Simulation summary

compound & space group & case & method & integrated spin density summed over all Nb sites [electrons] & integrated spin density summed over all O sites [electrons] & integrated spin density summed over all Sn sites [electrons] & integrated spin density summed over all Zn sites [electrons] \\
\hline
rutile SnO2 & P42/mnm & Nb on Sn's site next to Zn on Sn's site, charge 0, spin 1/2, about Cs symmetry & DD-PBE0 on HSE06 geometries & 0.00 & 1.02 & -0.01 & 0.00 \\